DFT results

| Compound | System | Functional | Remark | Result |
|---|---|---|---|---|
| hydroxylated monoclinic ZrO$_{2}$ (001) facet with 7.5 μ-OH groups per nm² | N atom (in C9H17N2Zr; bonded to 2 C and Zr) of the adsorbed product of the step O-H* + ZrCp(NMe2)3 → O-Zr(C5H5)(NMe2)2* + HNMe2, coverage 0.93 per nm² | r²SCAN+rVV10 | the product may have lower forms | N-C bond distance 1.45 angstrom; N-Zr bond distance 2.12 angstrom; height relative to the topmost heavy atom of the surface before adsorption 2.0 angstrom |
| adsorbate-free Cu(111) | N atom (bonded to 2 C and Zr, and to Cu of the surface; one of 2 alike) of intact adsorbed Zr(NMe2)4, coverage 0.67 per nm² | r²SCAN+rVV10 | - | N-C bond distance 1.46 angstrom; N-Zr bond distance 2.16 angstrom; adsorbate–substrate bond distance d(N–Cu) 2.15 angstrom; height relative to the topmost heavy atom of the surface before adsorption 2.4 angstrom |
| bare α-Al2O3(0001) | N atom (bonded to C and Ta) of intact adsorbed Ta(NtBu)(NEt2)3, coverage 0.73 per nm² | r²SCAN+rVV10 | partly dissociated, with a bond stretched by over 18% | N-C bond distance 1.45 angstrom; N-Ta bond distance 1.78 angstrom; height relative to the topmost heavy atom of the surface before adsorption 3.2 angstrom |
| a-Si$_{3}$N$_{4}$ terminated by F (4.3 nm⁻²) and NH (4.3 nm⁻²) | N atom (bonded to 2 C, and to Si of the surface) of intact adsorbed pyridine, coverage 0.86 per nm² | r²SCAN+rVV10 | one small patch, and a learned potential made the glass; the surface is metastable, as it has a lower form | N-C bond distance 1.34 angstrom; adsorbate–substrate bond distance d(N–Si) 2.12 angstrom; height relative to the topmost heavy atom of the surface before adsorption 0.1 angstrom |